DFT results

Q: What does DFT (r2SCAN) give for a Zn atom (bonded to 4 O; 3.98 Å from the defect) at an O vacancy (charge +2; the missing O was bonded to 2 In and 1 Ga; nearest metals Ga at 2.2 Å, In at 2.3 Å, In at 2.4 Å, Zn at 3.0 Å and In at 3.0 Å) in amorphous oxide with a metal composition of In:Ga:Zn = 4:1:1 (remark: not checked against measurements; a learned potential made the glass; includes a lasting rearrangement of the glass; without the cell's charged background, about 0.2 eV higher per unit of positive charge; with the core hole its sign may differ)?
A: The initial-state Zn 1s binding-energy shift (relative to its element's mean in the defect-free film) is -0.06 eV and the initial-state Zn 1s binding-energy shift (relative to the same atom without the defect) is -0.28 eV.

Task: estimate the DFT (r2SCAN) result for a Zn atom (bonded to 4 O; 2.76 Å from the defect) at an O vacancy holding one H (charge -1; as H on metal; the missing O was bonded to 2 In and 2 Zn; nearest metals Zn at 1.9 Å, In at 1.9 Å, Zn at 2.1 Å, In at 2.4 Å and Zn at 2.7 Å) in amorphous In-Zn mixed oxide with a molar In-to-Zn ratio of 1:3 (remark: not checked against measurements; a learned potential made the glass; it may ionize in a larger cell; metals trap two of the electrons, and in HSE06 such forms are almost never as stable as charge +1; without the cell's charged background, about 0.2 eV higher per unit of positive charge; with the core hole its sign may differ).
Answer: initial-state Zn 1s binding-energy shift (relative to its element's mean in the defect-free film) -0.07 eV and initial-state Zn 1s binding-energy shift (relative to the same atom without the defect) -0.04 eV

Task: estimate the DFT (r2SCAN) result for a Zn atom (bonded to 4 O and 1 H; to 5 O without the defect; 2.10 Å from the defect) at an O vacancy holding one H (charge -1; as H on metal; the missing O was bonded to 1 In and 3 Zn; nearest metals Zn at 2.2 Å, Zn at 2.2 Å, Zn at 2.2 Å, In at 2.3 Å and Zn at 2.7 Å) in amorphous In-Zn mixed oxide with a molar In-to-Zn ratio of 1:1 (remark: not checked against measurements; a learned potential made the glass; it may ionize in a larger cell; metals trap two of the electrons, and in HSE06 such forms are almost never as stable as charge +1; without the cell's charged background, about 0.2 eV higher per unit of positive charge; with the core hole its sign may differ).
Answer: initial-state Zn 1s binding-energy shift (relative to its element's mean in the defect-free film) 0.34 eV and initial-state Zn 1s binding-energy shift (relative to the same atom without the defect) 0.54 eV

Task: estimate the DFT (r2SCAN) result for a Zn atom (bonded to 5 O; 3.68 Å from the defect) at an O vacancy (charge +2; the missing O was bonded to 2 In, 1 Ga and 1 Zn; nearest metals In at 2.4 Å, In at 2.5 Å, Ga at 2.6 Å, Zn at 2.9 Å and Zn at 3.0 Å) in amorphous oxide with a metal composition of In:Ga:Zn = 3:2:1 (remark: not checked against measurements; a learned potential made the glass; without the cell's charged background, about 0.2 eV higher per unit of positive charge; with the core hole its sign may differ).
Answer: initial-state Zn 1s binding-energy shift (relative to its element's mean in the defect-free film) -0.01 eV and initial-state Zn 1s binding-energy shift (relative to the same atom without the defect) 0.03 eV

Task: estimate the DFT (r2SCAN) result for a Zn atom (bonded to 4 O and 1 H; to 4 O without the defect; 1.71 Å from the defect) at an O vacancy holding one H (charge -1; as H on metal; the missing O was bonded to 2 Ga and 1 Zn; nearest metals Zn at 1.7 Å, Ga at 1.9 Å, Zn at 2.5 Å, Zn at 3.0 Å and Ga at 3.1 Å) in amorphous Ga-Zn mixed oxide with a molar Ga-to-Zn ratio of 1:1 (remark: not checked against measurements; a learned potential made the glass; metals trap two of the electrons; includes a lasting rearrangement of the glass; without the cell's charged background, about 0.2 eV higher per unit of positive charge; with the core hole its sign may differ).
Answer: initial-state Zn 1s binding-energy shift (relative to its element's mean in the defect-free film) 0.69 eV and initial-state Zn 1s binding-energy shift (relative to the same atom without the defect) 0.43 eV

Q: What does DFT (r2SCAN) give for a Zn atom (bonded to 4 O; 3.33 Å from the defect) at an O vacancy holding one H (charge +1; as H on metal; the missing O was bonded to 2 In and 1 Zn; nearest metals Zn at 2.0 Å, In at 2.1 Å, In at 2.5 Å, Zn at 2.8 Å and Zn at 3.2 Å) in amorphous In-Zn mixed oxide with a molar In-to-Zn ratio of 1:5 (remark: not checked against measurements; a learned potential made the glass; without the cell's charged background, about 0.2 eV higher per unit of positive charge; with the core hole its sign may differ)?
A: The initial-state Zn 1s binding-energy shift (relative to its element's mean in the defect-free film) is -0.04 eV and the initial-state Zn 1s binding-energy shift (relative to the same atom without the defect) is 0.03 eV.

Task: estimate the DFT (r2SCAN) result for a Zn atom (bonded to 4 O; 2.98 Å from the defect) at an O vacancy holding one H (charge -1; as H on metal; the missing O was bonded to 1 In, 1 Ga and 1 Zn; nearest metals Ga at 1.8 Å, Zn at 2.5 Å, In at 2.6 Å, Zn at 3.0 Å and In at 3.5 Å) in amorphous oxide with a metal composition of In:Ga:Zn = 4:2:3 (remark: not checked against measurements; a learned potential made the glass; it may ionize in a larger cell; metals trap two of the electrons, and in HSE06 such forms are almost never as stable as charge +1; without the cell's charged background, about 0.2 eV higher per unit of positive charge; with the core hole its sign may differ).
Answer: initial-state Zn 1s binding-energy shift (relative to its element's mean in the defect-free film) 0.47 eV and initial-state Zn 1s binding-energy shift (relative to the same atom without the defect) 0.10 eV

Task: estimate the DFT (r2SCAN) result for a Zn atom (bonded to 5 O; to 4 O without the defect; 3.89 Å from the defect) at interstitial H (charge -1; as a hydroxyl; nearest metals Zn at 2.5 Å, Zn at 2.5 Å, Zn at 2.5 Å, Zn at 2.8 Å and Ga at 3.2 Å) in amorphous In-Ga-Zn oxide (In:Ga:Zn = 1:1:4) (remark: not checked against measurements; a learned potential made the glass; it may ionize in a larger cell; metals trap two of the electrons, and in HSE06 such forms are almost never as stable as charge +1; without the cell's charged background, about 0.2 eV higher per unit of positive charge; with the core hole its sign may differ).
Answer: initial-state Zn 1s binding-energy shift (relative to its element's mean in the defect-free film) 0.23 eV and initial-state Zn 1s binding-energy shift (relative to the same atom without the defect) -0.29 eV

Q: What does DFT (r2SCAN) give for a Zn atom (bonded to 4 O; 3.62 Å from the defect) at an O vacancy holding two H (charge +2; as one H on metal and a hydroxyl; the missing O was bonded to 1 In and 3 Zn; nearest metals Zn at 1.9 Å, Zn at 2.0 Å, In at 2.2 Å, Zn at 2.2 Å and Zn at 2.8 Å) in amorphous In-Zn mixed oxide with a molar In-to-Zn ratio of 1:2 (remark: not checked against measurements; a learned potential made the glass; without the cell's charged background, about 0.2 eV higher per unit of positive charge; with the core hole its sign may differ)?
A: The initial-state Zn 1s binding-energy shift (relative to its element's mean in the defect-free film) is -0.04 eV and the initial-state Zn 1s binding-energy shift (relative to the same atom without the defect) is -0.07 eV.

Q: What does DFT (r2SCAN) give for a Zn atom (bonded to 3 O; 2.48 Å from the defect) at interstitial H (charge +1; as a hydroxyl; nearest metals Zn at 2.5 Å, Zn at 2.6 Å, Ga at 3.3 Å, Zn at 3.4 Å and In at 3.4 Å) in amorphous InGaZnO4 of low density (5.24 g/cm³) (remark: not checked against measurements; a learned potential made the glass; includes a lasting rearrangement of the glass; without the cell's charged background, about 0.2 eV higher per unit of positive charge; with the core hole its sign may differ)?
A: The initial-state Zn 1s binding-energy shift (relative to its element's mean in the defect-free film) is 0.04 eV and the initial-state Zn 1s binding-energy shift (relative to the same atom without the defect) is -0.16 eV.

Q: What does DFT (r2SCAN) give for a Zn atom (bonded to 5 O; to 4 O without the defect; 2.46 Å from the defect) at interstitial H (charge +1; as a hydroxyl; nearest metals Ga at 2.3 Å, Ga at 2.4 Å, Zn at 2.5 Å, Zn at 2.9 Å and Ga at 3.1 Å) in amorphous oxide with a metal composition of In:Ga:Zn = 1:3:2 (remark: not checked against measurements; a learned potential made the glass; includes a lasting rearrangement of the glass; without the cell's charged background, about 0.2 eV higher per unit of positive charge; with the core hole its sign may differ)?
A: The initial-state Zn 1s binding-energy shift (relative to its element's mean in the defect-free film) is -0.40 eV and the initial-state Zn 1s binding-energy shift (relative to the same atom without the defect) is 0.07 eV.

Task: estimate the DFT (r2SCAN) result for a Zn atom (bonded to 4 O; 3.73 Å from the defect) at an O vacancy holding two H (charge +2; as one H on metal and a hydroxyl; the missing O was bonded to 3 In and 1 Zn; nearest metals Zn at 1.9 Å, In at 2.1 Å, In at 2.2 Å, Ga at 3.7 Å and In at 3.8 Å) in amorphous oxide with a metal composition of In:Ga:Zn = 2:1:2 (remark: not checked against measurements; a learned potential made the glass; without the cell's charged background, about 0.2 eV higher per unit of positive charge; with the core hole its sign may differ).
Answer: initial-state Zn 1s binding-energy shift (relative to its element's mean in the defect-free film) -0.07 eV and initial-state Zn 1s binding-energy shift (relative to the same atom without the defect) 0.00 eV

Task: estimate the DFT (r2SCAN) result for a Zn atom (bonded to 4 O; to 3 O without the defect; 2.59 Å from the defect) at an O vacancy with one H 2.1 Å away (charge +1; as H on metal; the missing O was bonded to 3 Ga; the metals nearest to the vacant site are Ga at 1.9 Å, Ga at 2.2 Å, Ga at 2.4 Å, Zn at 2.6 Å and Zn at 2.7 Å) in amorphous Ga-Zn mixed oxide with a molar Ga-to-Zn ratio of 1:2 (remark: not checked against measurements; a learned potential made the glass; without the cell's charged background, about 0.2 eV higher per unit of positive charge; with the core hole its sign may differ).
Answer: initial-state Zn 1s binding-energy shift (relative to its element's mean in the defect-free film) 0.16 eV and initial-state Zn 1s binding-energy shift (relative to the same atom without the defect) -0.43 eV

Task: estimate the DFT (r2SCAN) result for a Zn atom (bonded to 4 O; 3.42 Å from the defect) at an O vacancy with one H 2.3 Å away (charge -1; as H on metal; the missing O was bonded to 2 Ga and 1 Zn; the metals nearest to the vacant site are Ga at 1.6 Å, Ga at 1.8 Å, Zn at 2.5 Å, Zn at 2.9 Å and Zn at 3.3 Å) in amorphous Ga-Zn mixed oxide with a molar Ga-to-Zn ratio of 1:5 (remark: not checked against measurements; a learned potential made the glass; metals trap two of the electrons, and in HSE06 such forms are almost never as stable as charge +1; without the cell's charged background, about 0.2 eV higher per unit of positive charge; with the core hole its sign may differ).
Answer: initial-state Zn 1s binding-energy shift (relative to its element's mean in the defect-free film) 0.08 eV and initial-state Zn 1s binding-energy shift (relative to the same atom without the defect) -0.06 eV

Task: estimate the DFT (r2SCAN) result for a Zn atom (bonded to 4 O; 2.40 Å from the defect) at interstitial H (charge -1; as a hydroxyl; nearest metals In at 2.3 Å, Zn at 2.4 Å, In at 2.5 Å, In at 2.7 Å and In at 2.9 Å) in amorphous oxide with a metal composition of In:Ga:Zn = 10:1:1 (remark: not checked against measurements; a learned potential made the glass; it may ionize in a larger cell; metals trap two of the electrons, and in HSE06 such forms are almost never as stable as charge +1; includes a lasting rearrangement of the glass; without the cell's charged background, about 0.2 eV higher per unit of positive charge; with the core hole its sign may differ).
Answer: initial-state Zn 1s binding-energy shift (relative to its element's mean in the defect-free film) 0.19 eV and initial-state Zn 1s binding-energy shift (relative to the same atom without the defect) 0.26 eV

Task: estimate the DFT (r2SCAN) result for a Zn atom (bonded to 4 O; to 3 O without the defect; 3.77 Å from the defect) at an O vacancy holding one H (charge -1; as H on metal; the missing O was bonded to 2 Ga and 1 Zn; nearest metals Ga at 1.4 Å, Zn at 1.8 Å, Ga at 2.2 Å, Ga at 3.1 Å and Ga at 3.2 Å) in amorphous Ga-Zn mixed oxide with a molar Ga-to-Zn ratio of 2:1 (remark: not checked against measurements; a learned potential made the glass; metals trap two of the electrons; without the cell's charged background, about 0.2 eV higher per unit of positive charge; with the core hole its sign may differ).
Answer: initial-state Zn 1s binding-energy shift (relative to its element's mean in the defect-free film) 0.18 eV and initial-state Zn 1s binding-energy shift (relative to the same atom without the defect) -0.37 eV

Task: estimate the DFT (r2SCAN) result for a Zn atom (bonded to 5 O; to 4 O without the defect; 3.92 Å from the defect) at interstitial H (charge -1; as H on metal; nearest metals Ga at 1.5 Å, Ga at 2.4 Å, Ga at 2.6 Å, Ga at 3.0 Å and Ga at 3.1 Å) in amorphous Ga-Zn mixed oxide with a molar Ga-to-Zn ratio of 5:1 (remark: not checked against measurements; a learned potential made the glass; usually not the lowest form at this charge; without the cell's charged background, about 0.2 eV higher per unit of positive charge; with the core hole its sign may differ).
Answer: initial-state Zn 1s binding-energy shift (relative to its element's mean in the defect-free film) -0.07 eV and initial-state Zn 1s binding-energy shift (relative to the same atom without the defect) 0.20 eV

Task: estimate the DFT (r2SCAN) result for a Zn atom (neighbours O at 1.95, 2.00 and 2.00 Å; H at 1.68 Å; nearest metal In at 3.03 Å; 1.68 Å from the defect) at an O vacancy holding two H (charge 0; as two H on metals; the missing O was bonded to 2 In and 2 Zn; nearest metals Zn at 1.8 Å, In at 2.2 Å, In at 2.4 Å, Zn at 2.6 Å and Ga at 3.3 Å) in amorphous oxide with a metal composition of In:Ga:Zn = 1:1:2 (remark: not checked against measurements; a learned potential made the glass; with the core hole its sign may differ).
Answer: initial-state Zn 1s binding-energy shift (relative to its element's mean in the defect-free film) 0.66 eV and initial-state Zn 1s binding-energy shift (relative to the same atom without the defect) 0.53 eV

Task: estimate the DFT (r2SCAN) result for a Zn atom (bonded to 4 O; 3.54 Å from the defect) at an O vacancy (charge +2; the missing O was bonded to 2 Ga and 2 Zn; nearest metals Ga at 2.1 Å, Zn at 2.2 Å, Zn at 2.4 Å, Ga at 2.4 Å and Zn at 3.2 Å) in amorphous In-Ga-Zn oxide (In:Ga:Zn = 2:1:3) (remark: not checked against measurements; a learned potential made the glass; without the cell's charged background, about 0.2 eV higher per unit of positive charge; with the core hole its sign may differ).
Answer: initial-state Zn 1s binding-energy shift (relative to its element's mean in the defect-free film) -0.37 eV and initial-state Zn 1s binding-energy shift (relative to the same atom without the defect) 0.00 eV

Q: What does DFT (r2SCAN) give for a Zn atom (bonded to 5 O; 3.44 Å from the defect) at interstitial H (charge -1; as H on metal; nearest metals Zn at 1.6 Å, In at 2.2 Å, Zn at 2.6 Å, Ga at 2.7 Å and Ga at 3.1 Å) in amorphous In-Ga-Zn oxide (In:Ga:Zn = 1:3:6) (remark: not checked against measurements; a learned potential made the glass; usually not the lowest form at this charge; includes a lasting rearrangement of the glass; without the cell's charged background, about 0.2 eV higher per unit of positive charge; with the core hole its sign may differ)?
A: The initial-state Zn 1s binding-energy shift (relative to its element's mean in the defect-free film) is -0.12 eV and the initial-state Zn 1s binding-energy shift (relative to the same atom without the defect) is -0.02 eV.

Task: estimate the DFT (r2SCAN) result for a Zn atom (bonded to 4 O; to 5 O without the defect; 2.46 Å from the defect) at interstitial H (charge -1; as H on metal; nearest metals In at 1.8 Å, Zn at 2.2 Å, Zn at 2.5 Å, In at 2.7 Å and In at 3.0 Å) in amorphous In-Zn mixed oxide with a molar In-to-Zn ratio of 2:1 (remark: not checked against measurements; a learned potential made the glass; usually not the lowest form at this charge; includes a lasting rearrangement of the glass; without the cell's charged background, about 0.2 eV higher per unit of positive charge; with the core hole its sign may differ).
Answer: initial-state Zn 1s binding-energy shift (relative to its element's mean in the defect-free film) 0.45 eV and initial-state Zn 1s binding-energy shift (relative to the same atom without the defect) 0.47 eV

Q: What does DFT (r2SCAN) give for a Zn atom (bonded to 4 O; 3.96 Å from the defect) at an O vacancy (charge +2; the missing O was bonded to 1 In, 1 Ga and 1 Zn; nearest metals Zn at 2.5 Å, In at 2.8 Å, Ga at 2.9 Å, Ga at 3.2 Å and Zn at 3.3 Å) in amorphous oxide with a metal composition of In:Ga:Zn = 1:2:1 (remark: not checked against measurements; a learned potential made the glass; without the cell's charged background, about 0.2 eV higher per unit of positive charge; with the core hole its sign may differ)?
A: The initial-state Zn 1s binding-energy shift (relative to its element's mean in the defect-free film) is 0.08 eV and the initial-state Zn 1s binding-energy shift (relative to the same atom without the defect) is 0.02 eV.

Task: estimate the DFT (r2SCAN) result for a Zn atom (bonded to 4 O; 3.68 Å from the defect) at interstitial H (charge +1; as a hydroxyl; nearest metals Zn at 2.4 Å, In at 2.5 Å, Zn at 2.7 Å, In at 2.8 Å and Ga at 2.8 Å) in amorphous oxide with a metal composition of In:Ga:Zn = 3:1:2 (remark: not checked against measurements; a learned potential made the glass; without the cell's charged background, about 0.2 eV higher per unit of positive charge; with the core hole its sign may differ).
Answer: initial-state Zn 1s binding-energy shift (relative to its element's mean in the defect-free film) 0.32 eV and initial-state Zn 1s binding-energy shift (relative to the same atom without the defect) 0.06 eV

Q: What does DFT (r2SCAN) give for a Zn atom (neighbours O at 1.93, 1.99, 2.14 and 2.32 Å; H at 1.65 Å; nearest metal Zn at 2.65 Å; 1.65 Å from the defect) at interstitial H (charge -1; as H on metal; nearest metals Zn at 1.7 Å, Zn at 1.7 Å, Ga at 2.6 Å, Ga at 3.1 Å and In at 3.3 Å) in amorphous In-Ga-Zn oxide (In:Ga:Zn = 1:4:1) (remark: not checked against measurements; a learned potential made the glass; usually not the lowest form at this charge; without the cell's charged background, about 0.2 eV higher per unit of positive charge; with the core hole its sign may differ)?
A: The initial-state Zn 1s binding-energy shift (relative to its element's mean in the defect-free film) is 0.36 eV and the initial-state Zn 1s binding-energy shift (relative to the same atom without the defect) is 0.20 eV.